{"compound": "gas-phase ion-pair formation e⁻ + AlHMe → AlH⁺ + CH3⁻ + e⁻", "method": "r2SCAN-D4//ωB97X-D3(BJ)", "remark": "not checked against measurements", "thermochemical threshold energy at 0 K [eV]": 10.24}
{"compound": "the gas-phase dissociative electron attachment e⁻ + SbH2I → SbH2⁻ + I", "method": "r2SCAN-D4//ωB97X-D3(BJ)", "remark": "not checked against measurements", "thermochemical threshold energy at 0 K [eV]": 0.81}